First-principles data

Task: estimate the HSE06//r²SCAN+rVV10 result for α-quartz SiO2(0001) with 9.7 F per nm², after replacing 0.7 O per nm² by 2 F each (1.44 nm² cell).
Answer: valence band maximum of the slab's upper half relative to vacuum -10.52 eV and conduction band edge of the slab's upper half on the absolute (vacuum) scale -1.88 eV

Task: estimate the HSE06//r²SCAN+rVV10 result for H-saturated Ge(111) (one H bonded to each top Ge atom) after 4.8 HCl per nm² have been adsorbed (1.25 nm² supercell) (remark: a rebuilt layer, which a real surface needn't reach; r2SCAN+rVV10 missed its lab check on level shifts).
Answer: valence band maximum of the slab's upper half relative to vacuum -5.80 eV and conduction band edge of the slab's upper half on the absolute (vacuum) scale -4.22 eV

Q: What does r²SCAN+rVV10 give for OH/H-terminated GaN(10-10) (OH on every top Ga, H on every top N) with 4.1 OH nm⁻² exchanged for Cl (0.99 nm² supercell)?
A: The valence band maximum of the slab's upper half relative to vacuum is -7.41 eV and the conduction band edge of the slab's upper half on the absolute (vacuum) scale is -4.51 eV.